1. B1 magnesium oxide, Co dopant on a Mg site, charge 0, spin 3/2, about D2h symmetry, nucleus: Co with 6 O at 2.12 to 2.13 Å, part of the defect and with the most spin: PBEsol on HSE06 geometries (remark: transition-metal guests' couplings missed their lab check; a mean over unlike nuclei or directions; another electronic state than HSE06's; the orbital term is left out, and may be large) A_iso(⁵⁹Co) -140 MHz, ⁵⁹Co dipolar hyperfine term A_dip (A∥ = A_iso + 2A_dip) -20.2 MHz
2. HfZrO4 (space group Pc), Co on Hf's site, polar orthorhombic phase, Hf and Zr in alternate (001) planes, charge 0, spin 5/2, about C1 symmetry, nucleus: Co with 6 O at 1.96 to 2.09 Å, part of the defect and with the most spin: PBEsol on HSE06 geometries (remark: transition-metal guests' couplings missed their lab check; a lower, rearranged state exists; the orbital term is left out, and may be large) A_iso(⁵⁹Co) -112 MHz, ⁵⁹Co dipolar hyperfine term A_dip (A∥ = A_iso + 2A_dip) 11.2 MHz
3. HfSiO4 (space group I41/amd), Co on Hf's site, charge -3, spin 1, about C2v symmetry, nucleus: Co with 6 O at 2.15 to 2.28 Å, part of the defect and with the most spin: DD-PBE0 on HSE06 geometries (remark: transition-metal guests' couplings missed their lab check; the orbital term is left out, and may be large) A_iso(⁵⁹Co) -199 MHz, ⁵⁹Co dipolar hyperfine term A_dip (A∥ = A_iso + 2A_dip) 17.0 MHz